Calculated properties

tetragonal YPd5Al4 (P4/mmm, no. 123), uniaxial [100] strain of +1.5% / HISS (remark: doubtful) / DOS within ~0.2 eV of E_F: 0.301 states/eV per atom
trigonal Pt2NiIrAl6 (P3m1, no. 156) / DFT-HSE06 / DOS within ~0.2 eV of E_F: 0.236 states/eV per atom
monoclinic In2AlSb3 (C2/m, no. 12) / DFT-PBEsol / DOS within ~0.2 eV of E_F: 0.393 states/eV per atom
tetragonal MgZrZn (P4/nmm, no. 129) / DFT-PBEsol / DOS within ~0.2 eV of E_F: 0.559 states/eV per atom
LaRuMnSi2 (I-4m2) / DFT (LDA) / DOS within ~0.2 eV of E_F: 0.836 states/eV per atom / spin polarization near E_F: -37.46 % / highest spin magnetic moment among all atomic sites: 1.825 μ_B
tetragonal HfPd6Sn (P4/mmm, no. 123) / mBEEF / DOS within ~0.2 eV of E_F: 0.176 states/eV per atom
orthorhombic TaW7 (Cmmm, no. 65) / GAM / DOS within ~0.2 eV of E_F: 0.320 states/eV per atom / total-energy difference E − E_Immm: 1.72 meV/atom
tetragonal MnCu3Zn4 (P4/mmm, no. 123) / WC / DOS within ~0.2 eV of E_F: 0.346 states/eV per atom / spin polarization near E_F: -18.69 % / highest spin magnetic moment among all atomic sites: 2.590 μ_B
tetragonal La2CuIrAs2O2 (P-4m2, no. 115), -4.5% equibiaxial strain in (001), other strain components zero / DFT-PBEsol / DOS within ~0.2 eV of E_F: 0.488 states/eV per atom / strain energy E_s: 59.88 meV/atom / half-trace of the in-plane stress tensor (compression negative): -13.01 GPa
monoclinic InAlPSb (P2_1/m, no. 11), +2% equibiaxial strain in (001), other strain components zero / DFT (LDA) / DOS within ~0.2 eV of E_F: 0.350 states/eV per atom
cubic Re3Si (Fm-3m, no. 225), using the Ti3Si cell parameters / optB86b-vdW / DOS within ~0.2 eV of E_F: 0.943 states/eV per atom
tetragonal Pt3Ni4Cu (I4/mmm, no. 139) / DFT-PBEsol / DOS within ~0.2 eV of E_F: 1.555 states/eV per atom / spin polarization near E_F: -49.93 % / highest spin magnetic moment among all atomic sites: 0.610 μ_B / magnetocrystalline anisotropy energy (positive for an easy axis): 0.525 meV/atom / K_MCA (> 0 for an easy axis): 6.788 MJ/m³ / orbital magnetic moment of the most magnetic element: 0.026 μ_B